Compound & Space group & Case & Theory & N(E) within ~0.2 eV of EF [states/eV per atom] \\
\hline
LaRhGe3 & I4mm & (100) slab, 4.4 Å film & MS2 & 0.665 \\
ZrSnSe4 & P2/m & sheet, 1 layer & PBE+D3(BJ) & 0.214 \\
ordered Ta0.5Nb0.5C & R-3m & (11-20) slab, 9.5 Å film & optB86b-vdW & 0.407 \\
Ti3SeS2 & Cm & (010) slab, 8.2 Å film & RPBE & 0.795 \\